First-principles data

According to r²SCAN+rVV10, ZrO₂ with the tetragonal P42/nmc structure (lattice-matched to the polar phase's (011) plane under +2% biaxial strain, in its own preferred orientation by energy) has a mean Z* of Zr of 5.38 e and a mean Z* of O of -2.69 e.
According to r²SCAN+rVV10, polar orthorhombic ZrO₂ (Pca2₁) with N on 3.12% of anion sites, charge-compensated by vacancies on 1.56% of O sites ((001)-oriented layer strained 0% along both in-plane axes, Zr₃₂O₆₁N₂ cell) has a mean Z* of Zr of 5.33 e, a mean Z* of O of -2.69 e and a mean Z* of N of -3.19 e.
According to r²SCAN+rVV10, polar orthorhombic ZrO₂ (Pca2₁) with N on 3.12% of anion sites, charge-compensated by vacancies on 1.56% of O sites (no applied stress or strain, modeled with a Zr₃₂O₆₁N₂ cell) has a mean Z* of Zr of 5.33 e, a mean Z* of O of -2.69 e and a mean Z* of N of -3.19 e.